Task: estimate the MGGAC result for Ca2GaAl2 (space group C2/m).
Answer: D(E) averaged from about 0.4 eV below to about 0.4 eV above E_F 0.373 states/eV per atom

Q: What does PBEsol give for the (10-10) surface of Mg2MnPd3 (space group P-3m1) (7.6 Å film) (remark: not the ground state)?
A: The surface energy per unit area is 1.57 J m⁻².

Q: What does HISS give for Ag3AsS4 (space group Pmn2_1) (remark: doubtful)?
A: The calculated largest gap near E_F is 2.307 eV.

Q: What does HISS give for a neutral Cs-on-Sr antisite in CsSrF3 (space group P4/mbm) (40-atom cell)?
A: The calculated largest gap near E_F is 7.678 eV, the calculated ε(lowest unoccupied) − ε(highest occupied) is 0.842 eV, the total spin magnetic moment of the cell is 1 μ_B and the maximum spin magnetic moment on a single atom is 0.252 μ_B.

Q: What does MACE-MPA-0 (machine-learned potential) give for PtAl3 (space group Pnma)?
A: The mean atomic volume is 16.5 Å³ per atom.

Q: What does PBEsol give for La6Ga2NO (space group I4/mmm)?
A: The lattice constant a is 7.024 Å and the c-axis length is 9.936 Å.

Q: What does mTASK give for the (010) facet of KCN (space group Cc) (slab thickness = 10.9 Å)?
A: The ionization potential (IP) is 6.29 eV.

Task: estimate the HSE06 result for the (11-20) facet of Ba2AgAuAs2 (space group P-6m2) (slab thickness = 6.8 Å).
Answer: calculated E_g^dir 0.484 eV

Q: What does r2SCAN give for a neutral Va_{As} center in Ca2Cu2AsSb (space group P-6m2) (24-atom host supercell)?
A: The D(E) averaged from about 0.4 eV below to about 0.4 eV above E_F is 0.181 states/eV per atom.

Q: What does HSE06+D3 give for a 2D form of YHBrI (space group P6_3mc) (2 ML)?
A: The calculated band gap E_g is 4.18 eV.

Q: What does vdW-DF-C09 give for a neutral S_{i} center in MgS (space group Pmmn) (supercell of 72 atoms, under sulfur-rich conditions) (remark: doubtful: it includes the strain energy of another functional's geometry)?
A: The E_form is -0.07 eV.

Task: estimate the PBEsol result for BaIrSbO6 (space group P312) (remark: without LO-TO splitting).
Answer: highest optical phonon frequency at Γ 664 cm-1

Task: estimate the PBEsol result for the (101) surface of Ti4Rh5Al (space group P4/mmm) (8.6 Å film).
Answer: surface energy per unit area 2.58 J m⁻²

Q: What does HSE12s give for Sr3InAlSi2 (space group Imm2)?
A: The D(E) averaged from about 0.2 eV below to about 0.2 eV above E_F is 0.245 states/eV per atom.

Q: What does rev-vdW-DF2 give for a neutral Va_{Au} center in Ba2AuCu (space group Amm2) (24-atom host supercell)?
A: The D(E) averaged from about 0.4 eV below to about 0.4 eV above E_F is 0.717 states/eV per atom.

Task: estimate the PBEsol result for BaTaRhO6 (space group P312).
Answer: maximum spin magnetic moment on a single atom 0.937 μ_B

Q: What does r2SCAN give for LiCd2GaSe2S2 (space group Fmm2)?
A: The average electron effective mass is 0.20 m₀.

Q: What does r2SCAN give for the (110) surface of Hf4ZrC5 (space group I4/m) (20.7 Å film)?
A: The surface energy per unit area is 2.82 J m⁻².

Q: What does PBEsol give for Ti6WO12 (space group R-3)?
A: The K_0 is 191 GPa.

Task: estimate the LDA result for the (010) facet of KZrSe2F (space group P2_1/m) (slab thickness = 5.7 Å) (remark: doubtful: it includes the strain energy of another functional's geometry).
Answer: surface energy per unit area 0.71 J m⁻²

Q: What does HSE06 give for Sc2Rh5GaB2 (space group P4/mbm)?
A: The D(E) averaged from about 0.4 eV below to about 0.4 eV above E_F is 0.213 states/eV per atom.

Task: estimate the HISS result for the (11-20) surface of NaSe (space group P63/mmc) (9.3 Å film).
Answer: ionization potential (IP) 5.02 eV

Q: What does rVV10 give for a K_{Sr} center (site 2 of 2) in Sr3Bi2S4Te2 (space group R-3m) (site fraction 1/9) (remark: doubtful: it relaxed to a cell whose proportions differ from the given one's by over 8%)?
A: The total spin magnetic moment of the cell is 0.547 μ_B and the maximum spin magnetic moment on a single atom is 0.119 μ_B.

Q: What does PBEsol give for the (11-20) facet of IrRhZn4Si2 (space group P-6m2) (slab thickness = 4.0 Å)?
A: The D(E) averaged from about 0.2 eV below to about 0.2 eV above E_F is 0.612 states/eV per atom.